PBEsol on HSE06 geometries run on AlN, Ge atom occupying an Al lattice site neighboring a N self-interstitial, charge +1, spin 1/2, about Cs symmetry, nucleus: Al with 4 N at 1.84 to 1.88 Å, 2.54 Å from the atom with the most spin, mean of 2 alike (remark: the isotropic part lacks core polarization) finished: isotropic component of the aluminum-27 hyperfine interaction = 53.9 MHz, b(²⁷Al) = (A_∥ − A_iso)/2 = 8.40 MHz